Calculated properties

Compound & Case & Theory & Orientationally averaged static dielectric constant, clamped cell & ε$_{min}$^S (static, smallest principal value) & Intermediate principal static κ at fixed strain & Maximum principal static dielectric constant, strain-clamped \\
\hline
gallium and fluorine co-doped monoclinic Hf$_{0.5}$Zr$_{0.5}$O$_{2}$ (P21/c) with cation-site and anion-site dopant fractions of 6.25% and 3.12% respectively & fully relaxed, single Hf$_{15}$Zr$_{15}$Ga$_{2}$O$_{62}$F$_{2}$ SQS & r2SCAN+rVV10 & 18.0 & 15.0 & 19.2 & 20.0 \\